formula & case & method & remark & switching barrier [meV per 8-atom cell] \\
\hline
single-layer NbOCl2 with the NbOI2-type structure & +1% isotropic in-plane strain, all dipoles reversed in unison, cell fixed along the path & r2SCAN+rVV10 & not checked against measurements & 45.26 \\